First-principles data

PtCoO2(0001)/MnTiO3(0001) was studied in r²SCAN+rVV10 with HSE06 band edges (remark: this method failed a lab check: a barrier's change between two metals on one substrate), where its Schottky barrier height for electrons equals 0.558 eV and its Schottky barrier height for holes equals 2.80 eV. Zn3Ta on amorphous ZrO2 was studied in r2SCAN (remark: a learned potential made the glass; this method failed a lab check: effective work function on HfO₂), where its metal gate effective work function equals 3.92 eV. a GaPO4(0001)/Sr3P2O8(0001) junction was studied in r²SCAN+rVV10, where its work of interfacial separation equals 1.33 J/m2, its shortest interatomic distance across the interface equals 1.88 Å and its interfacial dipole equals 3.62 eV. Within r²SCAN+rVV10 with HSE06 band edges, Bi2OS2(001) deposited on CuInSe2(110) is found to have a valence band discontinuity ΔE_v (positive if higher in Bi2OS2) of -0.515 eV and a conduction band discontinuity ΔE_c (positive if higher in Bi2OS2) of -0.317 eV. the SnS2/WS2 vdW heterojunction was studied in r²SCAN+rVV10 with HSE06 band edges (remark: this method failed a lab check: barrier for holes), where its valence band discontinuity ΔE_v (positive if higher in WS2) equals 1.52 eV. Fm-3m Au(111) on Fm-3m NiSi2(111) was studied in r²SCAN+rVV10, where its work of interfacial separation equals 2.25 J/m2, its shortest interatomic distance across the interface equals 2.40 Å and its contact potential difference Φ(Au) − Φ(NiSi2) equals 0.660 eV. Within r²SCAN+rVV10 with HSE06 band edges, InGaAs2(100) [zincblende (110)] deposited on LaCuOS(102) is found to have a valence band discontinuity ΔE_v (positive if higher in InGaAs2) of 0.746 eV and a conduction band discontinuity ΔE_c (positive if higher in InGaAs2) of -1.55 eV. a Sr(10-10)/PbF2(111) junction, coincidence cell 2 was studied in r²SCAN+rVV10 (remark: this method failed a lab check: work of separation), where its work of interfacial separation equals 0.946 J/m2.